Calculated properties

DFT-r2SCAN run on Sc2Cu2O5 [Pna21] finished: net magnetization = 0.00 μB/atom
DFT-r2SCAN run on CuNi3 [P-6m2] finished: formation energy from the elements = 0.04 eV/atom
DFT-r2SCAN run on full-Heusler AlAu2Sc (remark: metallic, and in good metals electrons carry most of the heat) finished: Wiedemann–Franz electronic thermal conductivity at 300 K = 18 W m⁻¹ K⁻¹, Pugh's ductility index (B/G) = 5.77, longitudinal wave velocity = 3.80 km s⁻¹, transverse sound velocity = 1.43 km s⁻¹, average speed of sound = 1.62 km s⁻¹, Debye characteristic temperature = 185 K, minimum lattice thermal conductivity = 0.55 W m⁻¹ K⁻¹
r2SCAN shifted to the HSE06 gap run on TlRa2LaCu2O7 [Pmm2] finished: static refractive index n(0) = 2.33, clamped-ion dielectric permittivity ε(∞) = 5.43, refractive index n (λ = 589 nm) = 2.60, long-wavelength refractive-index anisotropy = 0.251, birefringence Δn at 589 nm = 0.461, direct absorption onset at α = 1 μm⁻¹ = 2.29 eV
DFT-r2SCAN run on PtGe3P2 [P1] finished: mean net atomic charge of Pt from Bader analysis = -0.60 e, mean net atomic charge of Ge from Bader analysis = 0.54 e, mean net atomic charge of P from Bader analysis = -0.51 e
r2SCAN+rVV10 run on C8H16O4 [I4] finished: electron effective mass mn* (density of states) = 2.0 m₀, NC (300 K) = 7.1e+19 cm⁻³, gap to the next-higher conduction band = 0.44 eV, hole effective mass = 1.9 m₀, hole DOS mass mdh = 8.7 m₀, effective density of states in the valence band at 300 K = 6.4e+20 cm⁻³
DFT-r2SCAN run on barium hydrosulfide [Pnma] finished: band gap Eg neglecting spin-orbit coupling (r2SCAN) = 3.72 eV
DFT-r2SCAN run on Mo3W2Nb2 [C2/m] finished: B0 = 256 GPa
DFT-r2SCAN run on Ga3Ni2MnTi3 [P-62m] finished: net magnetization = 0.065 T, spin polarization at EF = 49 %
DFT-r2SCAN run on AuCu15Rh4 [P4/mmm] finished: resistivity–mean free path product along the worst axis = 13.2 ×10⁻¹⁶ Ω m²
DFT-r2SCAN run on In4Rh5Ta [P4/mmm] finished: D(EF) with spin-orbit interaction = 0.49 per eV per atom
DFT-r2SCAN run on InPtPdBa6 [P312] finished: reflectivity for light of wavelength 450 nm = 33 %, reflectivity for light of wavelength 550 nm = 56 %, reflectivity for light of wavelength 633 nm = 62 %, reflectivity for light of wavelength 650 nm = 60 %
r2SCAN+U run on TaMn2Sr3O9 [P-3m1] finished: shear modulus = 109 GPa, E = 270 GPa, Poisson's ratio = 0.24, calculated density = 6.45 g cm⁻³, inverse volume compressibility = 175 GPa, universal anisotropic index = 0.00
r2SCAN+U run on MoFr3F8 [I-42m] finished: hole effective mass in the ab plane = 15 m₀
DFT-r2SCAN run on MoCrK2N4 [P1] finished: m* of holes at 16° from the normal to (001) = 0.64 m₀, effective hole mass along a direction 18° from the a axis = 2.2 m₀, effective mass of holes at 17° to the ac-plane normal = 2.4 m₀
DFT-r2SCAN run on Mg7Ca [Fm-3m] finished: N_3d(EF) of Ca in states/(eV·Ca atom) = 1.07
DFT-r2SCAN run on Ca2Ba2OSe2F2 [I4/mmm] finished: formation energy from the elements = -3.11 eV/atom
r2SCAN with spin–orbit coupling run on Co3Hf2Mg [P4/mmm] finished: magnetic anisotropy constant K = 3.48 MJ/m³, magnetocrystalline anisotropy energy = 0.67 meV per magnetic atom
DFT-r2SCAN run on RuNiTi2 [P4/mmm] finished: σ_abs/V for a small spherical nanoparticle in water at λ = 400–700 nm = 8.4 μm²/μm³, σ_abs/V for a small spherical nanoparticle in water at λ = 700–1350 nm = 4.8 μm²/μm³
DFT-r2SCAN run on MnMgCa2Se4 [P2/m] finished: formation energy from the elements = -1.72 eV/atom
DFT-r2SCAN run on Ga2In2AgMg5 [P4/mbm] finished: interband contribution to ε2 at 3 eV = 9.5, interband contribution to ε2 at 5 eV = 1.8
r2SCAN+rVV10 run on AuCs2Br5 [I4mm] finished: atomic volume = 37.1 A^3/atom
r2SCAN+rVV10 run on SnBaK2Sb2 [Pmc21] finished: minimum Sn–Sb interatomic distance = 2.89 Å, minimum Ba–Sb interatomic distance = 3.40 Å, minimum K–Sb interatomic distance = 3.46 Å
DFT-r2SCAN run on PtRh2Hf [P4/mmm] finished: plasma frequency ωp = 5.61 eV, RMS Fermi velocity = 5.77 ×10⁵ m/s, resistivity–mean free path product (ρλ) = 9.41 ×10⁻¹⁶ Ω m², minimum plasma frequency = 5.57 eV, Drude plasma energy (maximum over directions) = 5.64 eV, ρλ along the most favorable axis = 9.17 ×10⁻¹⁶ Ω m²